formula; system; method; remark; result
Zn on W's site in amorphous Ni55W45; mean over sites; PBEsol on r2SCAN geometries; "not checked against measurements; a learned potential made the glass; only 1 site gave a value; sites were chosen for an easy hop of the host's atom"; "impurity–vacancy binding energy with a neighboring V_W (positive values mean attraction) -0.04 eV; Em (hop into adjacent W vacancy) 0.13 eV"
Be_W in a-WSi₂; mean value over the sites sampled; PBEsol on r2SCAN geometries; "not checked against measurements; a learned potential made the glass; some hops differ from the host atom's; only 2 sites gave a value; sites were chosen for an easy hop of the host's atom"; "impurity–vacancy binding energy with a neighboring V_W (positive values mean attraction) 0.01 eV; ΔEa vs W self-diffusion, vacancy hop (barrier difference − binding) -1.15 eV"